Calculated properties

V_In in cubic indium sesquioxide (in its lowest form at each charge) was studied in DFT-HSE06 (remark: an unsure charge correction; not checked against measurements), where its relaxation volume of the defect with charge -3, electron chemical potential at the VBM equals 9.9 Å3 and its relaxation volume in charge state -3 with the Fermi level at the conduction band minimum equals -8.0 Å3.
Within DFT-HSE06, the W_In–V_Zn complex in InGaZnO4 (indium gallium zinc oxide) (P2/m) (with its cations ordered, in its lowest form at each charge) (remark: not checked against measurements) is found to have a relaxation volume of the defect with charge +2, electron chemical potential at the VBM of 1.9 Å3 and a relaxation volume in charge state +2 with the Fermi level at the conduction band minimum of 9.2 Å3.
Al on Hf's site next to interstitial Li in monoclinic HfO2 (P21/c) (in its lowest form at each charge) was studied in DFT-r2SCAN (remark: not checked against measurements), where its relaxation volume of the defect with charge +1, electron chemical potential at the VBM equals -2.2 Å3 and its relaxation volume in charge state +1 with the Fermi level at the conduction band minimum equals -1.3 Å3.
N on O's site next to interstitial H in wurtzite ZnO (P63mc) (in its lowest form at each charge) was studied in DFT-r2SCAN (remark: not checked against measurements), where its Ω_rel at q = 0 equals 2.8 Å3, its dE_f/dε for biaxial strain in the (001) plane, tension positive, q = 0 equals 0 meV/%, its strain derivative of the defect formation energy for uniaxial stress along [100] (tensile strain positive), charge state 0, minimum over defect orientations equals -26 meV/% and its highest slope of formation energy vs. tensile strain among defect orientations, uniaxial stress along [100], charge 0 equals 13 meV/%.
Within DFT-HSE06, the C_Si–O_i complex in 4H-carborundum (in its lowest form at each charge) (remark: not checked against measurements) is found to have an Ω_rel at q = 0 of -1.0 Å3, a dE_f/dε for biaxial strain in the (001) plane, tension positive, q = 0 of 223 meV/%, a strain derivative of the defect formation energy for uniaxial stress along [100] (tensile strain positive), charge state 0, minimum over defect orientations of 63 meV/% and a highest slope of formation energy vs. tensile strain among defect orientations, uniaxial stress along [100], charge 0 of 122 meV/%.
Within DFT-PBEsol, interstitial S in diamond-cubic Ge (Fd-3m) (in the lowest form on its migration path) (remark: the same calculation in r2SCAN missed its lab check) is found to have an Ω_rel at q = 0 of 22.8 Å3.
The Si_Al–V_Al complex in α-aluminium oxide (in its lowest form at each charge) was studied in DFT-HSE06 (remark: not checked against measurements), where its Ω_rel at q = 0 equals -0.1 Å3.
The Al_Ga–O_i complex in monoclinic gallia (in its lowest form at each charge) was studied in DFT-HSE06 (remark: not checked against measurements), where its relaxation volume of the defect with charge -2, electron chemical potential at the VBM equals 6.1 Å3, its relaxation volume in charge state -2 with the Fermi level at the conduction band minimum equals -8.7 Å3, its rate of change of the formation energy with equibiaxial tensile strain in (001), charge -2, Fermi level at the top of the valence band equals -32 meV/% and its slope of defect formation energy vs. tensile strain, uniaxial stress along [100], charge -2, Fermi level at the valence band edge equals 115 meV/%.
Within DFT-PBEsol, Li_i in anatase titania (I41/amd) (in the lowest form on its migration path) (remark: not checked against measurements) is found to have a relaxation volume of the defect with charge +1, electron chemical potential at the VBM of 3.1 Å3 and a relaxation volume in charge state +1 with the Fermi level at the conduction band minimum of 1.9 Å3.
Ti_Al in Al3Zr (zirconium trialuminide) (I4/mmm) (the 4e Al site, D023 structure) was studied in DFT-r2SCAN, where its point-defect relaxation volume from a 200-site supercell calculation equals 3.0 Å3, its d_min(defect–Al) equals 2.82 Å, its Δr(Ti), displacement of the defect atom from the site centre equals 0.19 Å and its Bader charge on the Ti point-defect atom equals 0.73 e.
Zr_i in zinc-blende Si0.5Ge0.5 (an ordered alloy, in the lowest form on its migration path) was studied in DFT-r2SCAN (remark: a doubtful electronic state; not checked against measurements), where its Ω_rel at q = 0 equals 17.0 Å3.
Within DD-r2SCAN, the V_Ca–V_F complex in CaF2 (calcium difluoride) (Fm-3m) (in its lowest form at each charge) (remark: not checked against measurements) is found to have an Ω_rel at q = 0 of 5.8 Å3.
Within DFT-r2SCAN, H diffusing interstitially in TiSi2 (titanium disilicide) (Fddd) (at the highest saddle for diffusion in three dimensions, H next to 2 Si and 1 Ti) (remark: rough, from a coarse k-mesh) is found to have a relaxation volume ΔV_rel of 3.2 Å3.
Within DFT-HSE06, the N_C–C_i complex in diamond (carbon) (in its lowest form at each charge) is found to have a relaxation volume of the defect with charge -1, electron chemical potential at the VBM of 9.9 Å3, a relaxation volume in charge state -1 with the Fermi level at the conduction band minimum of 9.0 Å3, a min. slope of formation energy vs. (001) biaxial tensile strain across orientational variants of the defect, q = -1, EF = VBM of -731 meV/%, an upper bound over defect orientations of the formation energy change per unit tensile biaxial strain in the (001) plane, charge -1, Fermi level at VBM of -64 meV/%, a minimum ∂E_form/∂ε over orientations, uniaxial tension along [110] with lateral relaxation, charge state -1, Fermi level at Ev of -362 meV/% and an upper limit over orientations of the formation energy vs. tensile strain slope, uniaxial stress along [110], charge -1, Fermi energy at the valence band edge of -8 meV/%.
Within DD-r2SCAN, the O_P–V_In complex in InP (indium(III) phosphide) (in its lowest form at each charge) is found to have a relaxation volume of the defect with charge -1, electron chemical potential at the VBM of -28.1 Å3, a relaxation volume in charge state -1 with the Fermi level at the conduction band minimum of -42.2 Å3, a min. slope of formation energy vs. (001) biaxial tensile strain across orientational variants of the defect, q = -1, EF = VBM of 92 meV/%, an upper bound over defect orientations of the formation energy change per unit tensile biaxial strain in the (001) plane, charge -1, Fermi level at VBM of 125 meV/%, a minimum ∂E_form/∂ε over orientations, uniaxial tension along [110] with lateral relaxation, charge state -1, Fermi level at Ev of 24 meV/% and an upper limit over orientations of the formation energy vs. tensile strain slope, uniaxial stress along [110], charge -1, Fermi energy at the valence band edge of 99 meV/%.
Within RPBE, Au_Ru in B2 ruthenium monoaluminide (Pm-3m) (remark: not checked against measurements) is found to have a relaxation volume ΔV_rel of 3.7 Å3, a slope of the defect formation energy versus biaxial strain in the (001) plane (tensile positive) of -47 meV/% and a slope of defect formation energy vs. axial tensile strain, uniaxial stress in the [100] direction of -16 meV/%.